First-principles data

Calculations on an ordered monolayer of the phosphonic acid C6H2F5O3P (R-PO(OH)2 → RPO3H* + H*, R = pentafluorophenyl, H* on a surface anion) on bare Cu2O(111) (2.15 molecules per nm², 2 per cell) with rev-vdW-DF2 (remark: a non-stoichiometric surface may be more stable; a proton has passed between the heads, so the equation gives their average form; includes a rearrangement of the surface) yield a mean number of bonds to the surface of 2 per molecule and a mean bond length from the molecule's O to the surface's Cu of 1.94 Å. With r²SCAN ΔSCF, we obtain for an O atom (of a hydroxyl; neighbours In at 2.19 Å (which has 6 O), In at 2.19 Å (6 O), In at 2.42 Å (3 O); H at 0.983 Å; 0.98 Å from the defect) at interstitial H (charge -1; as a hydroxyl; nearest metals In at 2.6 Å, In at 2.7 Å, Ga at 2.8 Å, In at 2.8 Å and In at 3.0 Å) in amorphous InGaZnO4 (cooled at 270 K/ps) (remark: a learned potential made the glass; metals trap two of the electrons, and in HSE06 such forms are almost never as stable as charge +1; includes a lasting rearrangement of the glass; without the cell's charged background, about 0.2 eV higher per unit of positive charge) a core-level O 1s binding-energy shift (relative to its element's mean in the defect-free film) of 1.80 eV. With HSE06-D3//r²SCAN+rVV10, we obtain for WF6 on a-SiO2 with 2.1 OSiMe3 and 2.1 OH per nm² (non-dissociative adsorption, θ = 0.69 nm⁻²) (remark: not checked against measurements; distant slab atoms move, so it may depend on the cell's size; one small patch, and a learned potential made the glass; the surface is metastable, as it has a lower form) an adsorption energy (negative if bound) of -0.48 eV. Calculations on the gas-phase reaction IrCl(cod) + NH3 → Ir(NH2)(cod) + HCl (cod: 1,5-cyclooctadiene) with r²SCAN-D4//PBE0-D3(BJ) (remark: not checked against measurements; a species has a lower, rearranged form) yield a reaction enthalpy at 298 K of 112.5 kJ/mol. Calculations on the O-vacancy pair (O_N–Vac_N) in β-Si3N4 (charge -1, spin 1/2, on the N site with 3 Si at a mean 1.73 Å and the N site with 3 Si at a mean 1.74 Å, about Cs symmetry, nucleus: O with 2 Si at 1.64 to 1.65 Å, part of the defect, 2.77 Å from the atom with the most spin) with DFT-HSE06 yield a net p spin on the atom (in its PAW sphere) of 0.009 electrons. With RPBE ΔSCF on r²SCAN+rVV10 geometries, we obtain for a C atom (bonded to H and 2 C, and to 2 Mo of the surface) of intact adsorbed CoCp2 on bare (110)-oriented molybdenum surface (adsorbed at an areal density of 0.89/nm²) (remark: its lab check passed, but had no case like this; partly dissociated, with a bond stretched by over 18%) a core-level C 1s binding energy (from the Fermi level, calibrated to one measured line) of 284.15 eV. Calculations on the reaction O-H* + Hf(NMe2)4 → O-Hf(NMe2)3* + HNMe2 (first ligand exchange) on hydroxylated bixbyite In2O3(111), with 3.4 bridging OH per nm² (1.78 nm² cell) with r²SCAN+rVV10 yield a H-N distance at the transition state (a bond that the reaction forms) of 1.35 Å, a Hf-O distance at the transition state (a bond that the reaction forms) of 2.13 Å, a O-H distance at the transition state (a bond that the reaction breaks) of 1.16 Å, a Hf-N distance at the transition state (a bond that the reaction breaks) of 2.20 Å and a lower bound on the transition state's imaginary frequency of 459 cm-1. Calculations on HCOO on Ru(10-15) with optB88-vdW//rev-vdW-DF2 (remark: the same calculation in rev-vdW-DF2 missed its lab check) yield a formation energy (against H2O(g), CH4(g) and H2(g)) of -0.08 eV. Calculations on the reaction Zn(Me-amd)* → Zn* + Me-amd* on Ni(111) (Me-amd: N,N'-dimethylacetamidinate) with rev-vdW-DF2 (remark: this method puts whole depositions too far uphill) yield a reaction energy (each species adsorbed separately) of -0.40 eV. Calculations on a slab model of the orthorhombic Pbcn Hf0.5Zr0.5O2 (001) surface (free-standing, 2 cation layers) (indices based on a 5.0 × 5.7 × 5.2 Å unit cell, layered Hf/Zr ordering, bare surfaces) with HSE06 on r²SCAN+rVV10 geometries (remark: not checked against measurements; the film left that phase as it relaxed, and what it became depends on the search) yield an excess energy per surface area (mean of both faces, relative to the crystal) of 1.235 J/m², an energy relative to the bulk monoclinic (P21/c) phase of 1170.3 meV per cation and a magnitude of the difference between its faces' vacuum levels of 0.00 eV. Calculations on an In atom (bonded to 6 O at 2.06 to 2.33 Å) in amorphous In-Zn mixed oxide with a molar In-to-Zn ratio of 5:1 (undefected host, quenched structure no. 2) with r²SCAN with semicore states (remark: such values missed their lab check, which had only other elements; a learned potential made the glass) yield a quadrupole coupling C_Q of ¹¹⁵In of 239 MHz. Calculations on the W(CO)6 adsorption complex on clean Rh(111) (non-dissociative adsorption, θ = 1.01 nm⁻²) with r²SCAN+rVV10 (remark: at best metastable, as a reacted form is lower in r2SCAN+rVV10) yield a shortest nonbonded distance from adsorbate O to surface Rh of 2.79 Å. Calculations on gaseous Nb(OH)⁻ (anion of: hydroxoniobium) with ωB97M-V//ωB97X-D3(BJ) yield a ground-state spin multiplicity of 4. Calculations on gaseous ReCp(vtms)(CO)2 (vtms: vinyltrimethylsilane) with ωB97M-V//PBE0-D3(BJ) yield a ground-state spin multiplicity of 1. With CCSD(T)//PBE0-D3(BJ), we obtain for the gas-phase reaction BMe3(PMe3) → BMe3 + PMe3 a bond dissociation enthalpy at 298 K of 72.7 kJ/mol. With rev-vdW-DF2, we obtain for the reaction Ir(CH2CHCHCH2)(Cp)* + H* → Ir(CH2CHCHCH2)* + CpH* on Ir(211) (remark: this method missed its lab check; the barrier may be far too high, as the path may not begin at the reactant's lowest pose; DFT didn't follow the whole path) an activation barrier from the separately adsorbed reactants of 2.40 eV.